DFT results

According to r2SCAN with HSE06 band edges, a Na vacancy (V_Na) in monoclinic PbNaB₅O₉ [P2₁/c, monoclinic] (remark: further charges may be stable) has a zero phonon line (electron capture at charge 0) of 4.33 eV, a relaxation energy (electron capture at charge 0) of 1.43 eV, a mean phonon energy (electron capture at charge 0) of 110 meV, a classical barrier to nonradiative capture (electron capture at charge 0) of 1.48 eV, an emission peak if radiative (electron capture at charge 0) of 2.90 eV and an emission width at 300 K (electron capture at charge 0) of 0.94 eV.